Li2HfO3 (C2/m), (100) surface, 14.0 Å film by HSE06@PBE => theoretical smallest direct gap 6.373 eV
Hf2O2STe (P2_1) by MACE-MPA-0 (machine-learned potential) => bulk modulus 114 GPa
AsIn3PSb(010) surface (Imm2), t_film = 8.7 Å by HSE03 => electron affinity 3.8 eV
AlIn3O6 (R3), neutral point defect V_{Al}, calculated in a cell of 40 atoms by PBEsol => net spin moment of the cell 3 μB, largest spin moment on one atom 0.375 μB
S3Sb4Te3 (P-1), neutral point defect V_{Te} (3-fold site), calculated in a cell of 30 atoms by LDA => mean outward shift of the defect site's first shell of neighbours -0.139 Å, largest shift of a host atom 0.449 Å
IrPt(11-20) surface (R-3m), t_film = 9.6 Å by PBEsol => work function 5.2 eV
MgO4Zn3(010) surface (Amm2), t_film = 11.9 Å by CHGNet 0.3.0 (machine-learned potential) => surface energy 2.1 J/m2
Mg2O3Zn (P-3m1), neutral point defect V_{Zn}, pure-element reservoirs, 24-atom supercell by PBEsol => formation energy 5.5 eV
AlB2-type tantalum diboride (P6/mmm), point defect Hf_{Ta}, biaxial ε_∥ = +0.75% on (0001), doping level 1/8 by PBEsol (remark: doubtful: it includes the strain energy of another functional's geometry) => substitution energy -1.2 eV
CrSb2Ti, (10-10)-cut slab, approximately 14 Å thick by PBEsol => magnetic moment 0.6 μB/atom
Cl4CuFe (C2/m) by rev-vdW-DF2 => volume 21 Å³/atom
In2SeTe (P6_3mc) by r2SCAN+D3(BJ) => theoretical widest gap near the Fermi level 0.625 eV, theoretical gap between filled and empty levels 0.625 eV